{"formula": "HCOOH adsorbed on Mo(110) precovered with 7.1 CO per nm²", "case": "1.12 nm² cell", "xc": "RPBE//rev-vdW-DF2", "remark": "the same calculation in rev-vdW-DF2 missed its lab check on clean surfaces", "surface binding energy of the adsorbate, E_b (negative if bound) [eV]": -0.20, "coverage-induced change in adsorption energy from the clean surface (positive if weaker) [eV]": 0.47}
{"formula": "acetic acid adsorbed on Pt(111), with a quarter layer of O in fcc hollows (2×2)", "case": "0.94 intact molecules per nm²", "xc": "r²SCAN+rVV10", "remark": "not checked against measurements; at best metastable, as a reacted form is lower in r2SCAN+rVV10", "adsorption energy, negative when adsorption is favourable [eV]": -0.90}
{"formula": "freestanding MoSe2 monolayer with adsorbed BCl3", "case": "0.66 intact molecules per nm²", "xc": "RPBE-D3//r²SCAN+rVV10", "remark": "not checked against measurements", "adsorption energy, negative when adsorption is favourable [eV]": -0.40}
{"formula": "Hf(NMe2)4 adsorbed on GaAs(100)-(2×2), ending in As dimers with one H each", "case": "0.78 intact molecules per nm²", "xc": "HSE06-D3//r²SCAN+rVV10", "remark": "not checked against measurements", "adsorption energy, negative when adsorption is favourable [eV]": -1.16}
{"formula": "adsorbed CH3CH(CH3)OH on Ru(0001) bearing 0.6 preadsorbed 4-isopropyltoluene (p-cymene) molecules per nm²", "case": "1.59 nm² cell, cymene: p-cymene", "xc": "optB88-vdW//rev-vdW-DF2", "remark": "the same calculation in rev-vdW-DF2 missed its lab check on clean surfaces", "surface binding energy of the adsorbate, E_b (negative if bound) [eV]": -0.94}
{"formula": "ZrCl4/Cl-covered GaN(0001), 3 Cl per 4 top Ga", "case": "0.95 intact molecules per nm²", "xc": "ωB97M-V//r²SCAN+rVV10", "remark": "not checked against measurements; the slab has an unscreened polarization field; a bond of the surface opens", "adsorption energy, negative when adsorption is favourable [eV]": -0.66}
{"formula": "SiH2Cl2 on Cl- and NH-terminated β-Si3N4(0001) (6.0 and 6.0 per nm², respectively)", "case": "0.67 intact molecules per nm²", "xc": "r²SCAN+rVV10", "remark": "not checked against measurements", "adsorption energy, negative when adsorption is favourable [eV]": -0.24}
{"formula": "RhF6 adsorbed on a MnP-type RhSi(011) slab (axes b < a < c), Si-terminated and precovered with 20.2 Rh per nm²", "case": "supercell area of 1.58 nm²", "xc": "RPBE//rev-vdW-DF2", "remark": "the same calculation in rev-vdW-DF2 missed its lab check on clean surfaces; an adsorbed state may be short-lived", "surface binding energy of the adsorbate, E_b (negative if bound) [eV]": -4.40}